{"compound": "single-layer ZrSe3/Mo (110)", "method": "r²SCAN+rVV10 with HSE06 band edges", "remark": "the sheet didn't stay whole; this method failed a lab check: a barrier's change between two contacts, against spectra", "n-SBH [eV]": 0.113, "p-SBH [eV]": 1.11}
{"compound": "TiRu (110) [Pm-3m] contact to SiO2 (10-10) [P3221]", "method": "r²SCAN+rVV10 with HSE06 band edges", "remark": "this method failed a lab check: a barrier's change between two metals on one substrate", "n-SBH [eV]": 3.17, "p-SBH [eV]": 4.69}